According to DFT-r2SCAN, Ca2MnIr3Ge4 in P-4m2 has a bulk modulus B of 124 GPa. According to DFT-r2SCAN, Na2ZrSe3 in C2/m has a bulk modulus B of 39 GPa. According to r2SCAN+U, Ba2FeInO5 in Imma has a bulk modulus B of 108 GPa. According to DFT-r2SCAN, AgCuF3 in P-1 has a bulk modulus B of 74 GPa. According to r2SCAN+rVV10, HfTi2S6 in P-31m has a bulk modulus B of 41 GPa. According to DFT-r2SCAN, Mg2TaNi3Sb3 in Cc has a bulk modulus B of 112 GPa. At the DFT-r2SCAN level, Mg2Ir2Sn in Immm shows a bulk modulus B of 119 GPa. According to DFT-r2SCAN, Y2RhGa2 in C2/m has a bulk modulus B of 88 GPa. At the DFT-r2SCAN level, Sc2SeS2 in Immm shows a bulk modulus B of 61 GPa. At the DFT-r2SCAN level, SrCuAl in P4/nmm shows a bulk modulus B of 20 GPa. According to r2SCAN+U, Sr3NiRhO6 in R-3c has a bulk modulus B of 120 GPa. At the DFT-r2SCAN level, Ba2Pd6SbAs in R-3m shows a bulk modulus B of 85 GPa. At the DFT-r2SCAN level, AuScO2 in P63/mmc shows a bulk modulus B of 150 GPa. At the DFT-r2SCAN level, Sr16Cu8O23 in P-1 shows a bulk modulus B of 102 GPa. At the DFT-r2SCAN level, HoB12 in Fm-3m shows a bulk modulus B of 225 GPa. At the r2SCAN+rVV10 level, 1T-TiSe2 in P-3m1 shows a bulk modulus B of 36 GPa. At the r2SCAN+rVV10 level, Cs2(N3)I in P4/mbm shows a bulk modulus B of 18 GPa. At the DFT-r2SCAN level, VMnCo4Ga2 in R-3m shows a bulk modulus B of 189 GPa. According to DFT-r2SCAN, Hf2Ni3P3 in Pnma has a bulk modulus B of 190 GPa. According to DFT-r2SCAN, La3Pd2Sn3 in Cmcm has a bulk modulus B of 71 GPa. According to DFT-r2SCAN, BaNiN in Pnma has a bulk modulus B of 62 GPa. According to DFT-r2SCAN, Mn2CoIn in Imm2 has a bulk modulus B of 99 GPa. At the DFT-r2SCAN level, Y3Ag2Ga4 in C2/m shows a bulk modulus B of 82 GPa. According to DFT-r2SCAN, Hf2PtCu in P21/m has a bulk modulus B of 163 GPa. At the DFT-r2SCAN level, CuHg2InS4 in Pmn21 shows a bulk modulus B of 64 GPa. According to r2SCAN+rVV10, RbMnAs in P4/nmm has a bulk modulus B of 28 GPa. According to DFT-r2SCAN, AgCu2F6 in C2/m has a bulk modulus B of 69 GPa. At the r2SCAN+rVV10 level, BaTm2Te4 in Pnma shows a bulk modulus B of 46 GPa. At the DFT-r2SCAN level, half-Heusler ScPtSb shows a bulk modulus B of 124 GPa. At the DFT-r2SCAN level, Hf6PdSn in Pm-3 shows a bulk modulus B of 118 GPa. At the DFT-r2SCAN level, SrIr2Al9 in I41/amd shows a bulk modulus B of 114 GPa. According to DFT-r2SCAN, La4In3 in R-3 has a bulk modulus B of 42 GPa.